Calculated properties

* GaAs, (Va_{Ga}–Hᵢ) defect complex, spin-polarized, total moment 1 μB at charge state -1 and 0 μB at charge state -2: r2SCAN meta-GGA generalized coordinate change ΔQ, charge states -1/-2 1.94 amu^½ Å, peak atomic displacement for the -1/-2 charge-state pair 0.08 Å
* monoclinic HfO₂, (Ti_{Hf}–Liᵢ) defect complex, spin-polarized, total moment 1 μB at charge state 0 and 2 μB at charge state -1: DD-r2SCAN generalized coordinate change ΔQ, charge states 0/-1 1.61 amu^½ Å, peak atomic displacement for the 0/-1 charge-state pair 0.18 Å